DFT results

Calculations on MgAgP in P-62m with GGA-PBE yield a frequency of the lowest Γ-point optical mode (negative values denote imaginary frequencies) of 58.64 cm⁻¹.
Calculations on PbTiO₂S in #123 (at 5 GPa) with GGA-PBEsol (remark: without LO-TO splitting) yield a maximum zone-center phonon frequency (no LO-TO splitting) of 414 cm⁻¹.